Calculated properties

compound & symmetry & functional & theoretical electronic band gap [eV] \\
\hline
tetragonal Be2CaN2 & I4/mcm & an optimally tuned hybrid & 4.19 \\
TlBi(SeO3)2 & P-3m1 & r²SCAN & 2.42 \\
orthorhombic PdRhEu2 & Pmma & r²SCAN & 0.00 \\
RaBaFe2O5 & Immm & HSE06 & 1.90 \\
monoclinic SnInZnN3 & Cc & r²SCAN & 0.29 \\
tetragonal CdLaSb2 & P4/nmm & r²SCAN & 0.00 \\
LuMn5Bi6 & P-3m1 & r²SCAN & 0.00 \\
hexagonal MgSrS2 & P63mc & HSE06 & 3.51 \\
monoclinic AlVHf & Cm & r²SCAN & 0.00 \\
rhombohedral CoFe3ScLu & R-3m & r²SCAN & 0.00 \\
monoclinic SnMgNa2Se4 & P2/m & r²SCAN+rVV10 & 0.30 \\
monoclinic GaSi3P & Cc & HSE06 & 1.24 \\
NaLiMnO2 & P3m1 & HSE06 & 2.94 \\
tetragonal LiAlS2 (lithium aluminum disulfide) & P41212 & r²SCANh & 4.92 \\
NaVF6 & R-3 & r²SCAN+U & 3.76 \\
Cu2MgS2 & P-3m1 & DD-r²SCANH with spin-orbit coupling & 2.40 \\
monoclinic CuRb2SbSe4 & P21/m & HSE06 & 1.47 \\
rhombohedral MgBaSe2 & R-3m & HSE06 & 2.60 \\
Cs2ThI6 & Fm-3m & HSE06 & 3.83 \\
orthorhombic ZrCuKF7 & Cmcm & r²SCAN & 1.60 \\
tetragonal AlMg2Li4Si & P-4m2 & HSE06 & 0.00 \\
monoclinic TiZnNa2O4 & C2 & evGW0 & 6.21 \\
tetragonal Ti3La4O9S3 & P4/nmm & r²SCANh & 1.95 \\
trigonal Be3K2O3S & P321 & r²SCAN+rVV10 & 1.40 \\
Rb2HfF6 & P-3m1 & DD-r²SCANH with spin-orbit coupling & 13.16 \\
tetragonal Tl4OBr2 & I4/mmm & HSE06 & 0.89 \\
tetragonal NiNa2O2 & I4/mmm & HSE06 & 3.43 \\
monoclinic HgNa2S2 & C2/m & HSE06 & 3.28 \\
hexagonal yttrium hydroxide & P63/m & DD-r²SCANH with spin-orbit coupling & 7.29 \\
CeFe4Al8 & I4/mmm & r²SCAN & 0.00 \\
monoclinic LuTlRb2F6 & P21 & HSE06 & 6.16 \\
ZrOs3B2 & P6/mmm & PBE & 0.00 \\